Calculated properties

Compound & Case & Functional & Remark & Result \\
\hline
OCCH2CC(O)O* on Ir(100) & - & optB88-vdW//rev-vdW-DF2 & the same calculation in rev-vdW-DF2 missed its lab check & formation energy (against H2O(g), CH4(g) and H2(g)) 4.31 eV \\
CH3CHOH on Rh(111) in the presence of preadsorbed Cp (1.9 × 10¹⁴ cm⁻²) & 1.57 nm² cell & r2SCAN+rVV10//rev-vdW-DF2 & the same calculation in rev-vdW-DF2 missed its lab check on clean surfaces; the slab's lower magnetic state isn't used & formation energy (against CH4(g), H2O(g) and H2(g)) 1.45 eV \\
Br-precovered Mo(321) (6.3 Br per nm²) with adsorbed NH2NH & 1.11 nm² cell & optB88-vdW//rev-vdW-DF2 & the same calculation in rev-vdW-DF2 missed its lab check on clean surfaces & formation energy (against NH3(g) and H2(g)) 0.16 eV; change in adsorption energy from the clean surface (positive if weaker) 0.52 eV \\
polar-face SiO2/4H-SiC structure with one Si atom near the interface replaced by Ti & 1.3 Å into the 4H-SiC from interface 2, the C face, (000-1), of 4H-SiC against SiO2, at a site bonded to 4 C, Fermi level at the VBM of 4H-SiC, against hcp Ti and Si & r2SCAN meta-GGA & one site in one model; not checked against measurements & formation energy (charge +1) 1.25 eV; formation energy (charge 0) 1.14 eV; formation energy (charge -1) 3.88 eV \\
adsorbed NH2NH on the ruthenium (0001) surface already bearing 1.9 methylcyclopentadienyl groups per square nanometer & 1.59 nm² cell & RPBE//rev-vdW-DF2 & the same calculation in rev-vdW-DF2 missed its lab check on clean surfaces & formation energy (against NH3(g) and H2(g)) 1.61 eV \\
CH3N(CH2)CH2* on Al/Cu-terminated θ-CuAl2(101) & - & rev-vdW-DF2 & this method missed its lab check & formation energy (against CH4(g), NH3(g) and H2(g)) 2.90 eV \\